Calculated properties

Within r2SCAN, GaN:Sn (P63mc, [Sn] = 2.7×10²¹ cm⁻³, 6.25% of N sites) (regularly spaced neutral dopants, constrained to the pristine r2SCAN cell, no SO coupling) (remark: not checked against measurements) is found to have a calculated mean position of the majority-spin Sn p level in the band gap with respect to the valence band top of 1.14 eV, a calculated majority-spin Sn p in-gap band minimum relative to the VBM of 0.55 eV, a calculated top of the majority-spin Sn p impurity band in the band gap, measured from the valence band maximum of 1.59 eV, an occupancy of the majority-spin Sn p level in the band gap of 100 % and a percentage of the majority-spin Sn p in-gap level residing on the Sn atom of 35 %.